When HfTi5 (Immm) is calculated with DFT-r2SCAN, the DOS(E_F) (with SOC) is 0.64 per eV per atom and the cohesive energy E_c including the spin-orbit interaction is 4.88 eV per atom.
When BaAg2SbSe4 (I222) is calculated with r2SCAN+rVV10, the DOS(E_F) (with SOC) is 0.20 per eV per atom.
When TaNb2As (I-4) is calculated with DFT-r2SCAN, the DOS(E_F) (with SOC) is 0.54 per eV per atom.
When Ru2Rh6Pt (C2/m) is calculated with DFT-r2SCAN, the DOS(E_F) (with SOC) is 1.08 per eV per atom and the cohesive energy E_c including the spin-orbit interaction is 5.43 eV per atom.
We ran DFT-r2SCAN on Ag2AuF6 (P2_1/c) and found that its DOS(E_F) (with SOC) is 0.15 per eV per atom.
We ran r2SCAN+rVV10 on Rb3Pb2CeSe6 (C2/m) and found that its DOS(E_F) (with SOC) is 0.56 per eV per atom.
We ran DFT-r2SCAN on skutterudite LaRu4Sb12 and found that its DOS(E_F) (with SOC) is 0.51 per eV per atom.
We ran r2SCAN+rVV10 on BaCuSn2Se4 (Cmcm) and found that its DOS(E_F) (with SOC) is 0.30 per eV per atom.